DFT results

Zn$_{2}$Cr$_{3}$O$_{8}$ [P6$_{3}$mc], T = 300 K by r2SCAN+U -> phonon frequency below which 50% of the heat is carried 75 cm^-1, phonon frequency below which 90% of the heat is carried 203 cm^-1
YVOSe$_{2}$ [C2/m] by r²SCAN -> cell volume per atom 18.0 Å³/atom
ScSe2 [C2/m] by r²SCAN -> static ε$_{r}$ 17.9
Ba2ZrTiO6 [Fm-3m], Ti 2p3/2 core level by HSE -> binding energy E$_{B}$ (E$_{VBM}$ = 0) 455.55 eV
magnesium hafnate (MgHfO$_{3}$) [R$\bar{3}$] by r²SCAN -> Mg-projected mean phonon frequency 303 cm^-1, Hf-projected mean phonon frequency 167 cm^-1, O-projected mean phonon frequency 451 cm^-1
Cs2Ni(SO4)2·6H2O [P21/c] by r2SCAN+U and HSE06 -> band center of the strongest IR absorption 3393 cm^-1, I$_{IR}$ of the strongest band 3291 km/mol, IR intensity summed over all modes 27836 km/mol, highest LO frequency of the IR-active modes 3508 cm^-1
manganese hexafluorozirconate (MnZrF$_{6}$) [R$\bar{3}$] by r2SCAN+U (remark: without LO-TO splitting) -> highest optical phonon frequency at Γ 630 cm^-1
L12 VRh$_{3}$ by r²SCAN -> Drude plasma frequency 5.7 eV, rms electron speed at E$_{F}$ 0.57 ×10⁶ m/s, DOS at E$_{F}$ summed over both spin channels 0.50 per eV per atom, λ$_{e}$-ph 0.29, electron–phonon transport coupling constant λ$_{tr}$ 0.29, median phonon energy weighted by α_tr²F(ω)/ω 21 meV
magnesium wolframate (MgWO$_{4}$) [C2/c], T = 300 K by r2SCAN+rVV10 -> κ$_{L}$ ∥ a (within one 100 nm grain) 5.2 W/(m K), lattice thermal conductivity κ$_{L}$ of an individual 100 nm crystallite along the b axis 1.2 W/(m K), phonon thermal conductivity in the c direction inside one 100 nm grain 5.7 W/(m K)
divanadium pentoxide (V$_{2}$O$_{5}$) [Cmcm], mobile holes (h⁺) by r2SCAN+SOC (remark: The holes are so heavy that they may hop rather than move in bands, which the calculation assumes) -> Seebeck coefficient S at T = 600 K and doping concentration 1e+18 cm⁻³ 852 uV/K, Seebeck coefficient S at T = 600 K and doping concentration 1e+19 cm⁻³ 653 uV/K, Seebeck coefficient S at T = 600 K and doping concentration 1e+20 cm⁻³ 455 uV/K, Seebeck coefficient S at T = 600 K and doping concentration 1e+21 cm⁻³ 255 uV/K
Ga$_{4}$SnSb$_{2}$Se [I$\bar{4}$2m] by r2SCAN+rVV10 -> pressure shift rate of the highest-frequency vibrational mode 4.4 cm-1/GPa, −∂ln ν/∂ln V for the topmost phonon mode 1.00, lowest mode Grüneisen parameter γ$_{i}$, excluding modes below 50 cm-1 -1.6, modulus of volume elasticity 53 GPa
Sr$_{2}$GeSe$_{2}$S$_{2}$ [P2$_{1}$/m] by r2SCAN+rVV10 -> maximum phonon frequency 416 cm^-1, highest Γ-point LO phonon wavenumber 416 cm^-1, average phonon frequency 161 cm^-1, first-moment Debye temperature 309 K, maximum phonon gap 59 cm^-1, vibrational energy at 0 K 29.9 meV atom⁻¹